AM05 gives hexagonal alumina [P63/mmc, no. 194] (at 4 gigapascals) a calculated band gap E_g of 4.33 eV. When Al2O3 (phase not stated) at ambient pressure is measured, the band gap is 8.8 eV.
DFT (LDA) predicts that trigonal GaGeIO6 [P312, no. 149] (fixed GaPbIO6 cell) has a calculated band gap E_g of 1.53 eV.
DFT (LDA) predicts that orthorhombic Co2V [Immm, no. 71] has a magnetic moment per atom of 0.43 μB per atom.
PET-OMat-S (machine-learned potential) gives monoclinic GeCdSn2SbAs3 [Cm, no. 8] (remark: without LO-TO splitting) a maximum zone-center phonon frequency (no LO-TO splitting) of 228 1/cm.
optB86b-vdW predicts that tetragonal Zn3AuLa [I4mm, no. 107] has an electronic density of states near the Fermi level (within about 0.2 eV) of 0.717 states/eV per atom.
DFT (r2SCAN) predicts that tetragonal RbCs3S2 [P-4m2, no. 115] (at 0.5 gigapascals) has a static dielectric constant ε_0 of 6.4.
mBEEF gives cubic SnOsNbLi [F-43m, no. 216] an atomic volume of 15.4 Å³ per atom.
GAM gives BaMgTl2Cl6 [R-3] a static dielectric constant ε_0 of 12.5.
r2SCAN+rVV10 gives orthorhombic MgGaNiRu [Pmmm, no. 47] an electronic density of states near the Fermi level (within about 0.2 eV) of 0.401 states/eV per atom and a Fermi velocity averaged over the Fermi surface of 4.959 10⁵ m/s.
DFT-PBEsol gives orthorhombic Pd2Nb [Immm, no. 71] (biaxial ε_∥ = -3%, (100) plane) an atomic volume of 14.9 Å³ per atom.
TM predicts that orthorhombic Si5C3 [Amm2, no. 38] (at 16 gigapascals) has an electronic density of states near the Fermi level (within about 0.2 eV) of 0.265 states/eV per atom.
hybrid DFT (HSE06) gives orthorhombic Ag3Cu3Pt2 [Fmmm, no. 69] an electronic density of states near the Fermi level (within about 0.4 eV) of 0.225 states/eV per atom and a largest normal-mode wavenumber at the simulation cell's Brillouin-zone center of 230.8 1/cm.